DFT results

Q: What does HSE06 give for a monoclinic SrAgVTe3(001) slab (P21/m) (film thickness 9.4 Å)?
A: The net spin moment is 0.33 Bohr magnetons per atom.

Task: estimate the optPBE-vdW result for the Bi(Mg) defect in α-PbO2-type MgF2 (1 of 8 replaced).
Answer: theoretical largest gap near EF 4.634 eV and theoretical electronic gap between occupied and empty levels 0.881 eV
In the lab, undoped MgF2 (P42/mnm) shows a band gap of 12.2 eV.